Simulation summary

PBE+SOC predicts that ordered Zr0.5Hf0.5N in P-6m2 has an average DOS within approximately ±0.2 eV of the Fermi level of 0.261 states/eV per atom.